First-principles data

Within r2SCAN+rVV10, monoclinic K2NpO2Br4 (C2/m) is found to have a theoretical electronic band gap of 1.28 eV.
Within HSE06, monoclinic ZnSbO2Cl (P21/m) is found to have a theoretical electronic band gap of 3.90 eV.
Within HSE06, monoclinic Ag2VF7 (C2/c) is found to have a theoretical electronic band gap of 1.27 eV.
In the lab, TlBr (cubic, Pm-3m) shows a band gap of 2.68 eV (298 K). Within HSE06, rock-salt TlBr (Fm-3m) is found to have a theoretical electronic band gap of 2.71 eV.